ZnInGaO4 in R3m, Ca on In's site, ordered model, charge -1, no free-carrier scattering, 1e20 defects/cm³ by PBEsol (partly with r2SCAN force constants) + T-matrix and Boltzmann transport (remark: the same calculation in r2SCAN missed its lab check on dopants that give free carriers; the defect's scattering is probably a little low; the real, disordered material conducts heat much less well) -> lattice thermal conductivity perpendicular to the c axis at 300 K 23.5 W/m-K, lattice thermal conductivity along the c axis at 300 K 17.7 W/m-K
3C-SiC in F4̄3m, no. 216, Ni incorporated on the C sublattice, charge +2, Ni relaxed off the site, like an interstitial beside a vacancy, no free-carrier scattering by PBEsol (partly with r2SCAN force constants) + T-matrix and Boltzmann transport (remark: the same calculation in r2SCAN missed its lab check on dopants that give free carriers; the defect's scattering is probably a little low; may not be converged in the phonon mesh; from a small supercell, whose images affect the defect strongly) -> κph (T = 300 K, n_def = 1 × 10¹⁷ cm⁻³) 479 W/m-K, lattice thermal conductivity at 300 K for a defect concentration of 1 × 10¹⁸ cm⁻³ 453 W/m-K, lattice thermal conductivity at 300 K for a defect concentration of 1 × 10¹⁹ cm⁻³ 334 W/m-K, lattice contribution to the thermal conductivity at 300 K with 1 × 10²⁰ defects per cm³ 157 W/m-K
hexagonal GaN, Y incorporated on the Ga sublattice, neutral, 1e20 defects/cm³ by PBEsol (partly with r2SCAN force constants) + T-matrix and Boltzmann transport (remark: the same calculation in r2SCAN missed its lab check; from a small supercell, whose images affect the defect strongly) -> lattice thermal conductivity perpendicular to the c axis at 300 K 122 W/m-K, lattice thermal conductivity along the c axis at 300 K 114 W/m-K
zinc-blende GeSi, Hf incorporated on the Ge sublattice, ordered model, neutral, Hf relaxed off the site, 1e20 defects/cm³ by PBEsol (partly with r2SCAN force constants) + T-matrix and Boltzmann transport (remark: the same calculation in r2SCAN missed its lab check; from a small supercell, whose images affect the defect strongly; the real, disordered material conducts heat much less well) -> lattice thermal conductivity (T = 300 K, boundary mean free path Λb = 20 nm) 6.16 W/m-K, lattice thermal conductivity (T = 300 K, boundary mean free path Λb = 100 nm) 10.5 W/m-K, lattice thermal conductivity (T = 300 K, boundary mean free path Λb = 1000 nm) 15.9 W/m-K